DFT results

DFT (r2SCAN) gives orthorhombic VRuPt₂ (space group Pmmn) a NN V–Ru separation of 2.66 angstrom and a shortest Pt–Pt distance of 2.70 angstrom.

DFT (r2SCAN) predicts that tetragonal RbCuMnSe₂ (space group I4̄m2) has an E_form of -1.0 eV atom⁻¹.

DFT (r2SCAN) gives tetragonal YbMnRhGe₂ (space group I4̄m2) an E_form of -0.7 eV atom⁻¹.

r2SCAN+U predicts that Fe2ScF9 (space group P-3m1) has an effective mass of electrons of 33.00 m₀.

r2SCAN+rVV10 gives orthorhombic GaRhO₃ (space group Cmc2₁) a V_zz(Ga) of 12.5 ×10²¹ V/m², an EFG asymmetry parameter η at the Ga site of 0.12, a Ga quadrupolar coupling constant C_Q (absolute value) of 51.6 MHz, a highest ν_NQR(Ga) of 25.9 MHz, a V_zz(Rh) of -5.47 ×10²¹ V/m² and an EFG asymmetry parameter η at the Rh site of 0.20.

DFT (r2SCAN) gives rhombohedral Sr₂Pt₆BP (space group R3̄m) a real part of the dielectric function at 633 nm of -3.2 and an absorptive part ε_2 of the complex permittivity for 633 nm light of 18.

DFT (r2SCAN) predicts that monoclinic Y₂Ni (space group C2/m) has an elastic constant C44 of 29.4 GPa, an elastic constant C55 of 26.9 GPa, an elastic constant C66 of 29.0 GPa, an elastic constant C15 of -2.0 GPa, an elastic constant C25 of 0.0 GPa and an elastic constant C35 of 7.4 GPa.

r2SCAN+rVV10 shifted to the HSE06 gap predicts that monoclinic BaAsH (space group P2₁/m) has a calculated blueshift of the absorption onset from the bandgap of 0.54 eV, a direct absorption onset at α = 10 μm⁻¹ of 2.00 eV, an optical absorption coefficient for vertical transitions at a wavelength of 589 nm of 11 per μm and a maximum theoretical PV efficiency for a 0.5-micrometer-thick absorber (direct absorption only) of 18.8 %.